Calculated properties

DFT-PBEsol gives Al3InP2As2 in Pm a density of 3.708 g/cm³, a mean distance to the closest neighbouring atom of 2.408 Å, a length of lattice vector a of 5.670 Å, a unit-cell edge length b of 4.013 Å, a unit-cell parameter c of 8.020 Å and a β (conventional cell) of 90.11 degrees.

PBE+D3(BJ) gives MoWO4 in P-6m2 a density of 8.271 g/cm³, a mean distance to the closest neighbouring atom of 2.044 Å, an average distance from W to its 6 nearest neighbors of 2.049 Å and an average distance from Mo to its 6 nearest neighbors of 2.038 Å.